tetragonal VRuAg$_2$(100) surface (P4/nmm, No. 129), 8.8 Å thick film; DFT (r2SCAN); ⟨d$_{NN}$⟩: 2.586 Å; film thickness t from the outermost nuclear positions: 7.647 Å; minimum distance between any two atoms: 2.266 Å
CdHg2S3 (Imm2), (010) surface, 12.4 Å film; hybrid DFT (HSE06); ⟨d$_{NN}$⟩: 2.503 Å; film thickness t from the outermost nuclear positions: 10.70 Å; minimum distance between any two atoms: 2.464 Å
tetragonal Sc$_5$Ru$_4$In(101) surface (P4/mmm, No. 123), 12.6 Å thick film; DFT (r2SCAN); ⟨d$_{NN}$⟩: 2.683 Å; film thickness t from the outermost nuclear positions: 11.69 Å; minimum distance between any two atoms: 2.518 Å
orthorhombic CoGa$_2$Al$_6$(001) surface (Immm, No. 71), 12.4 Å thick film; DFT (r2SCAN); ⟨d$_{NN}$⟩: 2.428 Å; film thickness t from the outermost nuclear positions: 10.73 Å; minimum distance between any two atoms: 2.338 Å
rhombohedral Ge$_5$SSe$_3$Te(11$\bar{2}$0) surface (R3m, No. 160), 5.9 Å thick film; hybrid DFT (HSE06); ⟨d$_{NN}$⟩: 2.444 Å; film thickness t from the outermost nuclear positions: 4.150 Å; minimum distance between any two atoms: 2.188 Å
trigonal KCrS$_2$(11$\bar{2}$0) surface (P$\bar{3}$m1, No. 164), 5.4 Å thick film; DFT (r2SCAN); ⟨d$_{NN}$⟩: 2.461 Å; film thickness t from the outermost nuclear positions: 4.701 Å; minimum distance between any two atoms: 2.242 Å
(100) BaCuCrAs2 surface (I-4m2, tetragonal), 8.1 Å film; DFT (PBEsol); ⟨d$_{NN}$⟩: 2.560 Å; film thickness t from the outermost nuclear positions: 6.582 Å; minimum distance between any two atoms: 2.310 Å
orthorhombic CeCrS$_3$(010) surface (Pnma, No. 62), 7.4 Å thick film; DFT (PBEsol); ⟨d$_{NN}$⟩: 2.379 Å; film thickness t from the outermost nuclear positions: 6.137 Å; minimum distance between any two atoms: 2.246 Å
monoclinic Pt$_3$SSe$_3$Te$_2$(010) surface (Cm, No. 8), 3.9 Å thick film; DFT (PBEsol); ⟨d$_{NN}$⟩: 2.390 Å; film thickness t from the outermost nuclear positions: 6.135 Å; minimum distance between any two atoms: 2.271 Å
hexagonal TiNb$_2$N$_3$(11$\bar{2}$0) surface (P$\bar{6}$m2, No. 187), 4.4 Å thick film; DFT (r2SCAN); ⟨d$_{NN}$⟩: 2.057 Å; film thickness t from the outermost nuclear positions: 2.778 Å; minimum distance between any two atoms: 1.969 Å
hexagonal TaWC$_2$(11$\bar{2}$0) surface (P$\bar{6}$m2, No. 187), 4.4 Å thick film; DFT (r2SCAN); ⟨d$_{NN}$⟩: 2.087 Å; film thickness t from the outermost nuclear positions: 2.817 Å; minimum distance between any two atoms: 2.030 Å
orthorhombic Cs$_2$SnBrI$_3$(100) surface (Immm, No. 71), 14.4 Å thick film; hybrid DFT (HSE06); ⟨d$_{NN}$⟩: 3.261 Å; film thickness t from the outermost nuclear positions: 11.81 Å; minimum distance between any two atoms: 2.766 Å
rhombohedral Ga$_4$AlN$_2$P$_3$(11$\bar{2}$0) surface (R3m, No. 160), 5.4 Å thick film; DFT (r2SCAN); ⟨d$_{NN}$⟩: 2.058 Å; film thickness t from the outermost nuclear positions: 4.358 Å; minimum distance between any two atoms: 1.797 Å
tetragonal Ti$_3$Ir$_2$Pt(101) surface (P4/mmm, No. 123), 11.1 Å thick film; DFT (r2SCAN); ⟨d$_{NN}$⟩: 2.593 Å; film thickness t from the outermost nuclear positions: 9.979 Å; minimum distance between any two atoms: 2.514 Å
tetragonal Cs$_2$HgF$_4$(001) surface (I4/mmm, No. 139), 21.4 Å thick film; hybrid DFT (HSE06); ⟨d$_{NN}$⟩: 2.490 Å; film thickness t from the outermost nuclear positions: 19.05 Å; minimum distance between any two atoms: 2.221 Å
hexagonal Sc$_2$N(11$\bar{2}$0) surface (P6$_3$mc, No. 186), 6.4 Å thick film; DFT (r2SCAN); ⟨d$_{NN}$⟩: 2.084 Å; film thickness t from the outermost nuclear positions: 4.864 Å; minimum distance between any two atoms: 2.018 Å
orthorhombic Ir$_3$Zn$_2$Ga(010) surface (Cmmm, No. 65), 19.1 Å thick film; DFT (r2SCAN); ⟨d$_{NN}$⟩: 2.583 Å; film thickness t from the outermost nuclear positions: 17.29 Å; minimum distance between any two atoms: 2.550 Å
tetragonal Fe$_5$AlSi$_4$(101) surface (P4/mmm, No. 123), 5.4 Å thick film; DFT (PBEsol); ⟨d$_{NN}$⟩: 2.330 Å; film thickness t from the outermost nuclear positions: 4.907 Å; minimum distance between any two atoms: 2.270 Å
tetragonal BaAg$_2$GaSn(100) surface (P4/nmm, No. 129), 9.5 Å thick film; DFT (r2SCAN); ⟨d$_{NN}$⟩: 2.840 Å; film thickness t from the outermost nuclear positions: 7.312 Å; minimum distance between any two atoms: 2.597 Å
FeNiZn2 (P4/mmm), (110) surface, 3.7 Å film; DFT (r2SCAN); ⟨d$_{NN}$⟩: 2.424 Å; film thickness t from the outermost nuclear positions: 2.053 Å; minimum distance between any two atoms: 2.361 Å
trigonal PtSeTe (P$\bar{3}$m1, No. 164), two-dimensional crystal, number of layers: 1; rev-vdW-DF2; ⟨d$_{NN}$⟩: 2.616 Å; thickness excluding van der Waals radii: 8.158 Å; a: 3.904 Å
V5Si3 (I4/mcm), (101) surface, 4.2 Å film; DFT (r2SCAN); ⟨d$_{NN}$⟩: 2.379 Å; film thickness t from the outermost nuclear positions: 2.677 Å; minimum distance between any two atoms: 2.243 Å
orthorhombic Co$_2$Al(100) surface (Cmmm, No. 65), 4.0 Å thick film; DFT (PBEsol); ⟨d$_{NN}$⟩: 2.376 Å; film thickness t from the outermost nuclear positions: 2.294 Å; minimum distance between any two atoms: 2.289 Å
orthorhombic Al$_5$NP$_3$As(100) surface (Imm2, No. 44), 3.8 Å thick film; DFT (PBEsol); ⟨d$_{NN}$⟩: 2.179 Å; film thickness t from the outermost nuclear positions: 4.670 Å; minimum distance between any two atoms: 1.812 Å